First-principles data

With DFT (r2SCAN), we obtain for VMoNi<sub>10</sub> in P-1 a volume per atom of 10.9 Å³ per atom.
Calculations on HfV<sub>2</sub>Al<sub>4</sub> in I4/mmm with DFT (PBEsol) yield a volume per atom of 15.4 Å³ per atom.